formula & space group & case & method & remark & result \\
\hline
titanium trialuminide (Al$_{3}$Ti) & #139 & aluminum on the titanium site, D0₂₂ phase & PBEsol + dilute-defect thermodynamics with r2SCAN vibrations & not checked against measurements & log10 of the equilibrium defect concentration per lattice site at 400 °C in the stoichiometric crystal -9.3; log₁₀ of the thermal-equilibrium defect concentration per lattice site at 400 °C for an 0.2 at.% Al excess -2.7; log₁₀ of the thermal-equilibrium defect concentration per lattice site at 400 °C for an 0.2 at.% Ti excess -15.9 \\
addition WO2Cl2(g) + H2(g) → W(OH)2Cl2(g) & - & - & r2SCAN-D4//ωB97X-D3(BJ) & not checked against measurements; strong spin-orbit coupling is left out & reaction enthalpy ΔH$_{r}$ (298 K) 136.0 kJ mol⁻¹ \\
Cl substituting for Ti at the coincidence interface of C54 TiSi2(001) with bcc Ta(110) & - & solute coverage of one atom per 1.18 nm², 6 surface cells matched to 15, twisted by 10.7°, Ta under 1.6% and 0.2% strain, shortest axis taken as a and longest as c & PBEsol & not checked against measurements; an idealized interface, with no sites tried inside the Ta & ΔE$_{seg}$ for the lowest-energy segregation site, bulk TiSi$_{2}$ substitutional reference (negative = attractive) -3.57 eV \\
clean Si(001)-2×1 with +1.5% in-plane biaxial strain & - & reaction S (adatom) + Si (top layer) → S (top layer) + Si (adatom) (an adatom's exchange into the top layer), surface cell area 2.44 nm² & HSE06-D3(BJ)//r2SCAN+rVV10 & not checked against measurements; a bare dimer is flat rather than buckled in some state; on this stretched face a flat dimer may be lower & reaction energy ΔE 1.31 eV; reaction energy to the product at the most stable site found 1.04 eV \\